At the r2SCAN level, SrMo2Si2C (space group P4/mmm) shows a lattice constant a of 4.212 Å and a lattice constant c of 5.596 Å.